Calculated properties

We ran DFT (r2SCAN) on Cd<sub>3</sub>Mg<sub>2</sub>ZnSe<sub>5</sub>Te in Cm, No. 8 and found that its excess enthalpy over a mechanical mixture of Cm Cd<sub>3</sub>Zn<sub>3</sub>Se<sub>5</sub>Te and Cm Cd<sub>3</sub>Mg<sub>3</sub>Se<sub>5</sub>Te is 10.19 meV atom⁻¹.